Computed values

Ir(111), with a quarter layer of O in fcc hollows (2×2), surface Ir atom (bonded to 9 Ir, and to C of the adsorbate; 1.2 Å below the adsorbate-free surface's top heavy atom) beside reacted ZnMe2 (split into CH3Zn (on Ir) and CH3 (on Ir)), coverage 0.98 per nm²; PBEsol ΔSCF on r2SCAN+rVV10 geometries (remark: its lab check passed, but had no case like this; other products may be lower); core-level Ir 4f7/2 binding energy (from the Fermi level, calibrated to one measured line): 60.37 eV; core-level Ir 4f7/2 binding-energy shift (relative to the substrate's own line): -0.44 eV